Compound, Case, Method, Remark, Result
non-crystalline In-Zn oxide of metal composition In:Zn = 1:2, "O atom (bonded to 3 In and 1 Zn at 2.00 to 2.17 Å), quenched, defect-free, sample ID 7", r2SCAN with semicore states, such values missed their lab check; a learned potential made the glass, ¹⁷O quadrupolar coupling constant C_Q 1.53 MHz
reaction ZnCl₂ + (CH₃)₃CNH₂ → Zn((CH₃)₃CNH)Cl + HCl in the gas phase, -, ωB97X-D3(BJ), -, ΔS of reaction at 1 bar and 298 K 5.2 J/(mol K); zero-point energy correction to the reaction enthalpy -14.7 kJ/mol